Simulation summary

Compound  System  Method  Remark  Result
pristine Mo(110)  surface Mo atom (bonded to 10 Mo, and to B of the adsorbate; level with the adsorbate-free surface's top heavy atom) beside the adsorbed product of the step B2H6 → H* + B2H5* (B2H6 dissociates at its B-H bond), adsorbed at a surface density of 0.89 × 10¹⁴ per cm²  r2SCAN ΔSCF on r2SCAN+rVV10 geometries  its lab check passed, but had no case like this; the product may have lower forms  Mo 3d5/2 binding energy (referenced to the Fermi level, calibrated to one measured line) 227.67 eV; ΔBE(Mo 3d5/2) vs. the substrate peak -0.23 eV; Mo 3d5/2 CLS in the initial-state approximation, relative to the substrate peak -0.16 eV; relaxation contribution to the Mo 3d5/2 chemical shift with respect to the substrate peak -0.07 eV
dehydrated a-SiO2 surface carrying free OH groups (1.4 per nm²) alongside strained, exposed Si atoms  Mo atom (bonded to 12 C, and to Si of the surface) of intact adsorbed Mo(C6H6)2, adsorbed at a surface density of 0.69 × 10¹⁴ per cm²  HSE06 ΔSCF on r2SCAN+rVV10 geometries  its lab check passed, but had no case like this; one small patch, and a learned potential made the glass; the surface is metastable, as it has a lower form; its calibration, in a metal, may not carry over; less sure for a transition metal in a compound  binding energy Eb of the molybdenum 3d5/2 level with respect to the vacuum level of the surface without adsorbates (calibrated to one measured line) 234.37 eV
bare cubic TaN(100), distorted  Mo atom (bonded to 5 Cl, and to N and 2 Ta of the surface) of intact adsorbed MoCl5, coverage 0.65 per nm²  RPBE ΔSCF on r2SCAN+rVV10 geometries  its lab check passed, but had no case like this; the thin slab distorts; the surface is metastable, as it has a lower form; may be in another magnetic state; the slab is probably too thin, so it may be 0.4 eV off; its calibration, in a metal, may not carry over; less sure for a transition metal in a compound  Mo 3d5/2 binding energy (referenced to the Fermi level, calibrated to one measured line) 228.29 eV
amorphous Al2O3 between Mo(110) electrodes with 6.2 more O per nm²  Mo atom (bonded to 1 O at 2.06 Å and 9 Mo at 2.59 to 3.24 Å; 4.3 Å from the defect's centre; in the electrode's outer plane) at N on O's site (1.0 Å outside the electrode's outer plane) in a stack  PBEsol ΔSCF on r2SCAN geometries  atoms' shifts narrowly missed their lab check; one small model of the interface; the stack has a lower, rebuilt form; includes a wider rearrangement of the stack; atoms move off their sites  Mo 3d5/2 BE (vs. EF, calibrated to one measured line) 228.05 eV; Mo 3d XPS chemical shift from the mean line of the electrode interior in the defect-free stack -0.08 eV; ΔE_init(Mo 3d) relative to the mean binding energy inside the electrode of the defect-free cell -0.03 eV; total minus initial-state Mo 3d core-level shift, both measured from the mean line inside the electrode in the defect-free model -0.05 eV
clean β-Si3N4(0001) surface  Mo atom (bonded to 6 C, and to Si of the surface) of intact adsorbed Mo(CO)6, adsorbed at a surface density of 0.67 × 10¹⁴ per cm²  r2SCAN ΔSCF on r2SCAN+rVV10 geometries  its lab check passed, but had no case like this; the surface is metastable, as it has a lower form; its calibration, in a metal, may not carry over; at best metastable, as a reacted form is lower; less sure for a transition metal in a compound  binding energy Eb of the molybdenum 3d5/2 level with respect to the vacuum level of the surface without adsorbates (calibrated to one measured line) 234.19 eV
clean InP(110)  Mo atom (bonded to 6 F, and to P of the surface) of intact adsorbed MoF6, adsorbed at a surface density of 0.68 × 10¹⁴ per cm²  PBEsol ΔSCF on r2SCAN+rVV10 geometries  its lab check passed, but had no case like this; its calibration, in a metal, may not carry over; less sure, as electrons probably drifted into a level that the hole pulls down; functionals disagree widely; less sure for a transition metal in a compound  binding energy Eb of the molybdenum 3d5/2 level with respect to the vacuum level of the surface without adsorbates (calibrated to one measured line) 237.32 eV
pristine Cu(111)  Mo atom (in Cl2MoO; bonded to O and 2 Cl, and to 4 Cu of the surface) of the adsorbed product of the step MoO2Cl2 → MoOCl2* + O*, adsorbed at a surface density of 1.14 × 10¹⁴ per cm²  PBEsol ΔSCF on r2SCAN+rVV10 geometries  its lab check passed, but had no case like this; not fully relaxed in its magnetic state; its calibration, in a metal, may not carry over; the product may have lower forms; less sure for a transition metal in a compound  Mo 3d5/2 binding energy (referenced to the Fermi level, calibrated to one measured line) 228.85 eV